DFT results

PBEsol on r²SCAN geometries run on PtAl2 (space group Fm-3m), Mo migration by the vacancy mechanism, on Al's site, paired with a vacancy of Al finished: magnetic moment of Mo (at the transition state) = 0.56 μB
DFT (r2SCAN) run on pentatitanium trisilicide (space group #193), one extra Mo atom, having replaced one Si by kick-out, that Si pushed off its site finished: magnetic moment of Mo = 0 μB, relaxation volume = 17.2 Å³, shortest Mo-Ti distance = 2.58 Å, shortest Mo-Si distance = 2.79 Å
DFT (r2SCAN) run on Ru2Al3 (space group #139), vacancy-assisted Mo migration, Ru-site substitutional–vacancy pair, vacancy also on the Ru site finished: magnetic moment of Mo (at the transition state) = 0 μB, relaxation volume (at the transition state) = 8.8 Å³, shortest Mo-Al distance (at the transition state) = 2.59 Å, shortest Mo-Ru distance (at the transition state) = 2.74 Å